DFT results

Task: estimate the r2SCAN ΔSCF on r2SCAN+rVV10 geometries result for a Cl atom (bonded to Ti; one of 2 alike) of intact adsorbed TiCl4 on AlN(0001), with three F for every four top Al atoms (coverage 1.00 per nm²) (remark: not checked against measurements; the slab has an unscreened polarization field; a bond of the surface opens).
Answer: Cl 2p3/2 XPS chemical shift referenced to the Cl atom bonded to Ti in the free TiCl4 molecule -0.99 eV, initial-state term of ΔEB(Cl 2p3/2) relative to Cl attached to Ti in TiCl4 gas 0.23 eV and final-state contribution to the Cl 2p3/2 core-level shift relative to Cl bonded to Ti in gas-phase TiCl4 -1.22 eV

Task: estimate the PBEsol ΔSCF on r2SCAN+rVV10 geometries result for a Cl atom (bonded to Cl) of intact adsorbed Cl2 on bare, unpassivated (-111) surface of the monoclinic polymorph of ZrO2 (surface coverage 0.75 nm⁻²) (remark: not checked against measurements; at best metastable, as a reacted form is lower; less sure, as electrons probably drifted into a level that the hole pulls down).
Answer: chemical shift ΔEb of the chlorine 2p3/2 binding energy relative to chlorine bonded to chlorine in Cl2 vapour -3.02 eV

Task: estimate the RPBE ΔSCF on r2SCAN+rVV10 geometries result for a Cl atom (bonded to Ta of the surface) of reacted InCl3 (split into Cl2In (on Ta) and Cl (on Ta)) on structurally distorted (100)-oriented cubic TaN with a bare surface (surface coverage 0.65 nm⁻²) (remark: not checked against measurements; the thin slab distorts; the surface is metastable, as it has a lower form; the slab is probably too thin, so it may be 0.4 eV off; other products may be lower).
Answer: BE(Cl 2p3/2) + Φ(adsorbate-free surface) − BE(Cl 2p3/2, Cl bonded to In in InCl3 gas) -4.25 eV

Q: What does RPBE ΔSCF on r2SCAN+rVV10 geometries give for a Cl atom (bonded to 3 Ta of the surface; one of 5 alike) of reacted Si2Cl6 (split into ClSi (on Ta), 5 × Cl (on Ta) and Si (on Ta)) on bare Ta(110) slab (surface coverage 0.81 nm⁻²) (remark: not checked against measurements; other products may be lower)?
A: The BE(Cl 2p3/2) + Φ(adsorbate-free surface) − BE(Cl 2p3/2, Cl bonded to Si in Si2Cl6 gas) is -2.13 eV.

Task: estimate the PBEsol ΔSCF on r2SCAN+rVV10 geometries result for a Cl atom (bonded to 3 Rh of the surface) of the adsorbed product of the step WCl5 → WCl4* + Cl* on bare Rh(111) (coverage 1.01 per nm²) (remark: not checked against measurements; the product may have lower forms).
Answer: BE(Cl 2p3/2) + Φ(adsorbate-free surface) − BE(Cl 2p3/2, Cl bonded to H in HCl gas) -3.42 eV

Q: What does PBEsol ΔSCF on r2SCAN+rVV10 geometries give for a Cl atom (bonded to B, and to Al of the surface; one of 2 alike) of intact adsorbed BCl3 on bare amorphous Al2O3 substrate (surface coverage 0.90 nm⁻²) (remark: not checked against measurements; one small patch, and a learned potential made the glass; at best metastable, as a reacted form is lower; a bond of the surface opens)?
A: The Cl 2p3/2 XPS chemical shift referenced to the Cl atom bonded to B in the free BCl3 molecule is -1.36 eV.

Task: estimate the HSE06 ΔSCF on r2SCAN+rVV10 geometries result for a Cl atom (in Cl2HSi; bonded to Si, and to Cu of the surface) of reacted SiHCl3 (split into Cl2HSi (on Cu and O) and Cl (on Cu)) on pristine Cu2O (111) facet (surface coverage 0.81 nm⁻²) (remark: not checked against measurements; another termination may be more stable; the surface is metastable, as it has a lower form; includes a rearrangement of the slab; other products may be lower).
Answer: Cl 2p3/2 XPS chemical shift referenced to the Cl atom bonded to Si in the free SiHCl3 molecule -0.84 eV

Task: estimate the RPBE ΔSCF on r2SCAN+rVV10 geometries result for a Cl atom (bonded to 2 Ir of the surface) of the adsorbed product of the step MoCl4* → MoCl3* + Cl* (earlier: MoCl5 dissociates at its bond to Cl) on bare Ir(111) slab (surface coverage 0.98 nm⁻²) (remark: not checked against measurements; the product may have lower forms).
Answer: BE(Cl 2p3/2) + Φ(adsorbate-free surface) − BE(Cl 2p3/2, Cl bonded to H in HCl gas) -3.85 eV